First-principles data

crystal	space group	system	method	remark	static dielectric constant
B2 Ca1 O3 S3 Zr1	No. 1	-	PBEsol	-	11.6
H1 K1 Rb2 Te1	No. 123	uniaxial strain ∥ [100]: +3%, transverse dimensions constant	r²SCAN+D3(BJ)-ATM	-	12.2
Ba1 Ca1 F8 Sn1	No. 8	-	r2SCAN	-	7.5
Mg1 O5 Si1 Sn1	No. 9	-	PBEsol	-	8.6
Al4 As7 Ga3	No. 119	-	PBEsol	doubtful	13.1
Ge1 Mg4 O8 Si1	No. 216	-	PBEsol	-	8.3
sodium gallate (NaGaO2)	No. 166	ε_biax = +3% in the (0001) plane	LDA	-	12.1
Ca1 S3 Sn1	No. 62	-	r2SCAN	doubtful	28.7